Calculated properties

1. hexagonal 2H-WSe2 (P63/mmc) with Se sites 1% occupied by Sb (3.2×10²⁰ dopants/cm³), periodically doped bulk layered solid, neutral dopants, cell held at the pristine r2SCAN+rVV10 size and shape, no spin-orbit interaction: TASK on r²SCAN+rVV10 geometries (remark: the same calculation in HSE06 missed its lab check; the sampled k-points may miss some valleys) optical effective mass of the holes 0.864 m_e, unscreened plasma energy 0.717 eV
2. 2H-MoS2 (P63/mmc) with Sb on 1% of the S sites (3.7×10²⁰ cm⁻³), bulk layered crystal, periodic array of neutral dopants, at the undoped r2SCAN+rVV10 lattice, no spin-orbit coupling: r²SCAN on r²SCAN+rVV10 geometries (remark: the same calculation in HSE06 missed its lab check) optical effective mass of the holes 0.851 m_e, unscreened plasma energy 0.773 eV
3. heavily B-doped diamond (Fd-3m, doping concentration 1.4 × 10²¹ cm⁻³, 0.781% of C lattice sites), periodically doped with neutral impurities, r2SCAN cell parameters from before doping, excluding SOC: r²SCAN (remark: the same calculation in HSE06 missed its lab check) optical effective mass of the holes 0.514 m_e, unscreened plasma energy 1.93 eV
4. AlAs (F-43m) with Mg on 3.12% of the Al sites (6.8×10²⁰ cm⁻³), periodic array of neutral dopants, at the undoped r2SCAN lattice, no spin-orbit coupling: LAK on r²SCAN geometries (remark: the same calculation in HSE06 missed its lab check) optical effective mass of the holes 0.601 m_e, unscreened plasma energy 1.25 eV
5. AlSb (F-43m) with a substitutional zinc concentration of 1.1×10²¹ cm⁻³ (6.25% of the aluminum sublattice), non-SOC calculation, ordered array of charge-neutral dopants, undoped r2SCAN+rVV10 cell parameters: HSE06 on r²SCAN geometries (remark: this method missed its lab check) optical effective mass of the holes 0.428 m_e, unscreened plasma energy 1.86 eV
6. P-4m2 GaAlAs2 doped with 1.4×10²¹ cm⁻³ C (6.25% of the As sites), long-range-ordered alloy, regularly spaced neutral dopants, constrained to the pristine r2SCAN cell, no SO coupling: TASK on r²SCAN geometries (remark: the same calculation in HSE06 missed its lab check) optical effective mass of the holes 0.518 m_e, unscreened plasma energy 1.91 eV
7. InAlP2 (P-4m2) with Mg on 12.5% of the In sites (1.4×10²¹ cm⁻³), ordered alloy, periodic array of neutral dopants, at the undoped r2SCAN lattice, no spin-orbit coupling: TASK on r²SCAN geometries (remark: the same calculation in HSE06 missed its lab check) optical effective mass of the holes 0.747 m_e, unscreened plasma energy 1.59 eV
8. BP (F-43m) with a substitutional germanium concentration of 2.7×10²¹ cm⁻³ (6.25% of the phosphorus sublattice), periodically doped with neutral impurities, r2SCAN cell parameters from before doping, excluding SOC: r²SCAN (remark: the same calculation in HSE06 missed its lab check) optical effective mass of the holes 0.457 m_e, unscreened plasma energy 2.84 eV
9. AlP (space group F-43m) doped with 7.6×10²⁰ cm⁻³ Be occupying 3.12% of the Al sublattice, periodically doped with neutral impurities, r2SCAN cell parameters from before doping, excluding SOC: r²SCAN (remark: the same calculation in HSE06 missed its lab check) optical effective mass of the holes 0.646 m_e, unscreened plasma energy 1.27 eV